Within harmonic transition-state theory on r²SCAN+rVV10//rev-vdW-DF2, the reaction Ti(CH3CH(CH2)CH3)Cl3* + H* → TiCl3* + CH3CH(CH3)CH3* on Al-terminated γ-TiAl(110) (remark: the same calculation in rev-vdW-DF2 missed its lab check on barriers; a much lower path may exist; the slab's lower magnetic state isn't used) is found to have a log10 of the site-normalized forward rate constant in s⁻¹ at unit coverages, 200 °C of -0.7, a log10 of the site-normalized forward rate constant in s⁻¹ at unit coverages, 300 °C of 1.8 and a log10 of the site-normalized forward rate constant in s⁻¹ at unit coverages, 400 °C of 3.6.
the elementary step CHCHO* + * → CHCO* + H* on Rh(211) was studied in harmonic transition-state theory on RPBE//rev-vdW-DF2, where its log10(kf/s⁻¹) at 200 °C equals 2.4, its log10(kf/s⁻¹) at 300 °C equals 4.3, its log10(kf/s⁻¹) at 400 °C equals 5.6 and its log10 of the site-normalized backward rate constant in s⁻¹ at unit coverages, 300 °C equals 0.5.
Within harmonic transition-state theory on r²SCAN+rVV10//rev-vdW-DF2, the elementary step H2O* + * → OH* + H* on Ru(10-15) (remark: the same calculation in rev-vdW-DF2 missed its lab check on barriers) is found to have a log10(kf/s⁻¹) at 200 °C of 8.4, a log10(kf/s⁻¹) at 300 °C of 9.0, a log10(kf/s⁻¹) at 400 °C of 9.5, a log10 of the site-normalized backward rate constant in s⁻¹ at unit coverages, 300 °C of 1.0 and a common logarithm of the reaction probability per molecule striking the surface from the gas at 300 °C of 0.0.
the reaction Ti(cyclo[CCHCHCHCH])Cl3* → TiCl3* + cyclo[CCHCHCHCH]* on N/Ti-terminated TiN(100) was studied in harmonic transition-state theory on r²SCAN+rVV10//rev-vdW-DF2 (remark: the same calculation in rev-vdW-DF2 missed its lab check on barriers; close to its periodic image, so may depend on the cell's size), where its log10(kf/s⁻¹) at 200 °C equals -11.2, its log10(kf/s⁻¹) at 300 °C equals -7.0, its log10(kf/s⁻¹) at 400 °C equals -4.0 and its log10 of the site-normalized backward rate constant in s⁻¹ at unit coverages, 300 °C equals 5.8.